Simulation summary

1L MoSi2N4 contacted by osmium(0001)
functional: r²SCAN+rVV10
unrelaxed work of separation: 0.446 J/m²
spacing: 3.44 Å
work function of the contact: 5.40 eV
change of vacuum level on adding the sheet: -0.896 eV

lanthanum copper oxyselenide (101)/silicon(100) heterointerface
functional: r²SCAN+rVV10 with HSE06 band edges
valence offset (film less substrate): -0.836 eV
conduction offset (film less substrate): 0.672 eV

Y3Ge4(001) on top of thallium indium diselenide (100)
functional: r²SCAN+rVV10
shortest distance across: 2.76 Å
interface dipole: -1.45 eV

monolayer yttrium oxyiodide stacked on monolayer lead iodide
functional: r²SCAN+rVV10
binding energy: 9.02 meV/Å²
spacing: 3.83 Å
interface dipole: -0.0121 eV